Computed values

Sb₂GaAs₃ (space group I4̄m2); MACE-MPA-0 (machine-learned potential) (remark: without LO-TO splitting); top optical phonon: 207 cm⁻¹